InGaZnO4 quenched into the amorphous state at 270 K ps⁻¹, In atom (bonded to 5 O at 2.05 to 2.20 Å), pristine, quenched model 1
functional: LAK on r²SCAN geometries
remark: such values missed their lab check, which had only other elements; a learned potential made the glass; the sign means little, as η is near 1
¹¹⁵In quadrupole coupling C_Q (eQV_zz/h): 179 MHz

amorphous In-Ga-Zn-O (In:Ga:Zn = 5:1:6), In atom (bonded to 5 O at 2.06 to 2.24 Å), pristine, quenched model 2
functional: r²SCAN
remark: such values missed their lab check, which had only other elements; a learned potential made the glass
¹¹⁵In quadrupole coupling C_Q (eQV_zz/h): -248 MHz
quadrupolar asymmetry: 0.33

amorphous In-Ga-Zn oxide (In:Ga:Zn = 2:1:1), In atom (bonded to 5 O; to 6 O without the defect; 2.55 Å from the defect) at an O vacancy (charge 0; the missing O was bonded to 3 In and 1 Zn; nearest metals Zn at 1.7 Å, In at 2.1 Å, In at 2.1 Å, In at 2.6 Å and In at 3.5 Å)
functional: r²SCAN
remark: such values missed their lab check, which had only other elements; a learned potential made the glass
¹¹⁵In quadrupole coupling C_Q (eQV_zz/h): 262 MHz
quadrupolar asymmetry: 0.68

amorphous In-Zn oxide (In:Zn = 5:1), In atom (bonded to 6 O; 3.71 Å from the defect) at an O vacancy (charge 0; the missing O was bonded to 1 In and 2 Zn; nearest metals In at 1.7 Å, Zn at 1.7 Å, Zn at 2.6 Å, In at 3.5 Å and In at 3.6 Å)
functional: r²SCAN
remark: such values missed their lab check, which had only other elements; a learned potential made the glass; the sign means little, as η is near 1
¹¹⁵In quadrupole coupling C_Q (eQV_zz/h): -260 MHz
quadrupolar asymmetry: 0.99

amorphous In-Ga-Zn oxide (In:Ga:Zn = 4:1:1), In atom (bonded to 6 O; 3.45 Å from the defect) at interstitial H (charge +1; as a hydroxyl; nearest metals In at 2.4 Å, In at 2.8 Å, In at 2.8 Å, In at 2.9 Å and Ga at 3.0 Å)
functional: LAK on r²SCAN geometries
remark: such values missed their lab check, which had only other elements; a learned potential made the glass
¹¹⁵In quadrupole coupling C_Q (eQV_zz/h): -141 MHz

amorphous In-Ga-Zn-O (In:Ga:Zn = 4:2:3), In atom (bonded to 5 O; 3.18 Å from the defect) at interstitial H (charge -1; as H on metal; nearest metals Zn at 1.7 Å, Zn at 1.8 Å, In at 2.4 Å, In at 3.2 Å and Ga at 3.2 Å)
functional: HSE06 on r²SCAN geometries
remark: such values missed their lab check, which had only other elements; a learned potential made the glass; usually not the lowest form at this charge; includes a lasting rearrangement of the glass
¹¹⁵In quadrupole coupling C_Q (eQV_zz/h): 166 MHz

amorphous In-Ga-Zn-O (In:Ga:Zn = 3:2:1), In atom (bonded to 6 O; 3.74 Å from the defect) at an O vacancy (charge +2; the missing O was bonded to 2 In and 2 Ga; nearest metals In at 2.2 Å, Ga at 2.2 Å, Ga at 2.3 Å, In at 2.4 Å and In at 3.0 Å)
functional: LAK on r²SCAN geometries
remark: such values missed their lab check, which had only other elements; a learned potential made the glass; includes a lasting rearrangement of the glass
¹¹⁵In quadrupole coupling C_Q (eQV_zz/h): 298 MHz

glassy In2O3, In atom (bonded to 6 O; to 5 O without the defect; 3.78 Å from the defect) at interstitial H (charge -1; as H on metal; nearest metals In at 1.9 Å, In at 2.0 Å, In at 2.8 Å, In at 2.8 Å and In at 3.1 Å)
functional: LAK on r²SCAN geometries
remark: such values missed their lab check, which had only other elements; a learned potential made the glass; usually not the lowest form at this charge; includes a lasting rearrangement of the glass
¹¹⁵In quadrupole coupling C_Q (eQV_zz/h): 127 MHz

amorphous In-Ga-Zn-O (In:Ga:Zn = 10:1:1), In atom (bonded to 6 O; 3.03 Å from the defect) at interstitial H (charge +1; as a hydroxyl; nearest metals In at 2.6 Å, In at 2.7 Å, In at 2.7 Å, Ga at 2.9 Å and In at 3.0 Å)
functional: LAK on r²SCAN geometries
remark: such values missed their lab check, which had only other elements; a learned potential made the glass
¹¹⁵In quadrupole coupling C_Q (eQV_zz/h): 199 MHz

amorphous In-Ga-Zn-O (In:Ga:Zn = 3:1:1), In atom (bonded to 5 O; to 6 O without the defect; 3.87 Å from the defect) at an O vacancy (charge 0; the missing O was bonded to 3 In; nearest metals In at 1.7 Å, In at 2.0 Å, In at 2.6 Å, Zn at 3.3 Å and In at 3.6 Å)
functional: HSE06 on r²SCAN geometries
remark: such values missed their lab check, which had only other elements; a learned potential made the glass
¹¹⁵In quadrupole coupling C_Q (eQV_zz/h): -371 MHz

amorphous In-Ga-Zn-O (In:Ga:Zn = 3:1:2), In atom (bonded to 6 O at 2.06 to 2.31 Å), pristine, quenched model 6
functional: r²SCAN
remark: such values missed their lab check, which had only other elements; a learned potential made the glass
¹¹⁵In quadrupole coupling C_Q (eQV_zz/h): -192 MHz
quadrupolar asymmetry: 0.78

amorphous In-Ga-Zn-O (In:Ga:Zn = 5:1:3), In atom (bonded to 6 O; 2.97 Å from the defect) at an O vacancy holding one H (charge -1; as H on metal; the missing O was bonded to 2 In, 1 Ga and 1 Zn; nearest metals Ga at 2.0 Å, In at 2.2 Å, In at 2.2 Å, Zn at 2.3 Å and In at 3.4 Å)
functional: r²SCAN
remark: such values missed their lab check, which had only other elements; a learned potential made the glass; it may ionize in a larger cell; metals trap two of the electrons, and in HSE06 such forms are almost never as stable as charge +1
¹¹⁵In quadrupole coupling C_Q (eQV_zz/h): 128 MHz
quadrupolar asymmetry: 0.52

amorphous ternary oxide containing indium and gallium in a mole ratio of 3 to 1, In atom (bonded to 5 O at 2.07 to 2.30 Å), pristine, quenched model 4
functional: LAK on r²SCAN geometries
remark: such values missed their lab check, which had only other elements; a learned potential made the glass
¹¹⁵In quadrupole coupling C_Q (eQV_zz/h): 292 MHz